[r2SCAN] tetragonal Nb2Ti2BiSb (niobium titanium bismuth antimonide) in No. 107, cell parameters taken from Hf2Ti2BiSb: mean distance to the nearest neighbour = 2.852 Å, mean distance from the Nb site to its 5 nearest neighbours = 2.900 Å
[r2SCAN] half-Heusler YNiBi in No. 216, +2% biaxial strain in (001), no Poisson relaxation: mean distance to the nearest neighbour = 2.831 Å, shortest distance from Bi to its first shell of neighbours = 2.831 Å, longest distance from Bi to its first shell of neighbours = 2.831 Å
[HSE06+D3] trigonal Hf2SnSSe5 in No. 156, +2% biaxial strain in (0001), no Poisson relaxation: mean distance to the nearest neighbour = 2.662 Å, shortest distance from Se to its first shell of neighbours = 2.677 Å, longest distance from Se to its first shell of neighbours = 2.700 Å
[r2SCAN] tetragonal Cu9Hg2Ge (copper mercury germanide) in No. 123, cell parameters taken from Cu9Zn2Ge: mean distance to the nearest neighbour = 2.527 Å, mean distance from the Hg site to its 12 nearest neighbours = 2.605 Å
[r2SCAN] rhombohedral SnGeSe2 in No. 166, [11-20] axis strained by +3%, remaining dimensions unchanged: mean distance to the nearest neighbour = 2.893 Å, shortest distance from Sn to its first shell of neighbours = 2.976 Å, longest distance from Sn to its first shell of neighbours = 3.022 Å
[PBEsol] monoclinic LaC2 (lanthanum dicarbide) in No. 12, cell parameters taken from YC2: mean distance to the nearest neighbour = 1.734 Å, mean distance from the La site to its 9 nearest neighbours = 2.608 Å
[HSE06] tetragonal ZrO2 (zirconia) in No. 137, under +1.5% shear between [100] and [001]: mean distance to the nearest neighbour = 2.071 Å, shortest distance from Zr to its first shell of neighbours = 2.070 Å, longest distance from Zr to its first shell of neighbours = 2.075 Å
[r2SCAN] TiCl3 (titanium trichloride), nanosheet, uniaxial strain of +4% parallel to the shortest primitive vector, no Poisson relaxation: mean distance to the nearest neighbour = 2.416 Å, height between the outermost atoms = 2.777 Å, shortest distance from Ti to its first shell of neighbours = 2.410 Å, longest distance from Ti to its first shell of neighbours = 2.459 Å
[r2SCAN] rutile tantalum dioxide, -3.6% biaxial strain in (110), no Poisson relaxation: mean distance to the nearest neighbour = 1.954 Å, shortest distance from O to its first shell of neighbours = 1.923 Å, longest distance from O to its first shell of neighbours = 2.059 Å
[r2SCAN] orthorhombic Ag2HgGeS4 in No. 31, cell parameters taken from Ag2HgGeSe4: mean distance to the nearest neighbour = 2.420 Å, mean distance from the S site to its 4 nearest neighbours = 2.597 Å
[r2SCAN] triclinic PdPt3Si4 (palladium platinum silicide) in No. 2, [100] axis strained by -4.5%, remaining dimensions unchanged: mean distance to the nearest neighbour = 2.396 Å, shortest distance from Pt to its first shell of neighbours = 2.386 Å, longest distance from Pt to its first shell of neighbours = 2.918 Å
[r2SCAN] hexagonal LaFe2Ga intermetallic in No. 194, cell parameters taken from LaFe2Si: mean distance to the nearest neighbour = 2.541 Å, mean distance from the Ga site to its 6 nearest neighbours = 2.397 Å
[r2SCAN] monoclinic Ge5Si4C3 in No. 6, under +1.8% shear between [001] and [010]: mean distance to the nearest neighbour = 1.990 Å, shortest distance from C to its first shell of neighbours = 1.588 Å, longest distance from C to its first shell of neighbours = 2.109 Å
[r2SCAN] rhombohedral Mn2Co4AlSn intermetallic in No. 166, cell parameters taken from Mn2Co4AlGe: mean distance to the nearest neighbour = 2.380 Å, mean distance from the Sn site to its 8 nearest neighbours = 2.488 Å
[HSE06] Zr3TiSe8 in Cmmm, +3% uniaxial strain along [010], other dimensions held: mean distance to the nearest neighbour = 2.578 Å, shortest distance from Ti to its first shell of neighbours = 2.490 Å, longest distance from Ti to its first shell of neighbours = 2.784 Å
[r2SCAN] TiAl3-type Pd3In in No. 139, [100] axis strained by +3%, remaining dimensions unchanged: mean distance to the nearest neighbour = 2.793 Å, shortest distance from Pd to its first shell of neighbours = 2.789 Å, longest distance from Pd to its first shell of neighbours = 2.962 Å
[r2SCAN] rhombohedral CdTi2C (cadmium titanium carbide) in No. 166, cell parameters taken from MgTi2C: mean distance to the nearest neighbour = 2.360 Å, mean distance from the Cd site to its 12 nearest neighbours = 3.111 Å
[PBEsol] PtFe15 in Pm-3m, +1% uniaxial strain along [001], other dimensions held: mean distance to the nearest neighbour = 2.430 Å, shortest distance from Pt to its first shell of neighbours = 2.515 Å, longest distance from Pt to its first shell of neighbours = 2.857 Å
[r2SCAN] rhombohedral Nb2Ta5 intermetallic in No. 166, cell parameters taken from Nb2W5: mean distance to the nearest neighbour = 2.759 Å, mean distance from the Ta site to its 8 nearest neighbours = 2.777 Å
[r2SCAN] tetragonal LaBi (lanthanum bismuthide) in No. 123, cell parameters taken from LaSb: mean distance to the nearest neighbour = 3.435 Å, mean distance from the Bi site to its 10 nearest neighbours = 3.442 Å
[HSE06] monoclinic Cd6S2Se3Te in No. 8, +1.6% biaxial strain in (001), no Poisson relaxation: mean distance to the nearest neighbour = 2.638 Å, shortest distance from Se to its first shell of neighbours = 2.645 Å, longest distance from Se to its first shell of neighbours = 2.726 Å
[r2SCAN] KPdF6 in R-3m, -3.6% uniaxial strain along [1-100], other dimensions held: mean distance to the nearest neighbour = 1.973 Å, shortest distance from K to its first shell of neighbours = 2.622 Å, longest distance from K to its first shell of neighbours = 2.902 Å
[r2SCAN] orthorhombic ScGe2 (scandium digermanide) in No. 63, -2.4% biaxial strain in (001), no Poisson relaxation: mean distance to the nearest neighbour = 2.652 Å, shortest distance from Sc to its first shell of neighbours = 2.754 Å, longest distance from Sc to its first shell of neighbours = 3.006 Å
[PBEsol] UCo2In in Fm-3m: mean distance to the nearest neighbour = 2.742 Å, lattice constant a = 6.332 Å, mean distance from the Co site to its 8 nearest neighbours = 2.742 Å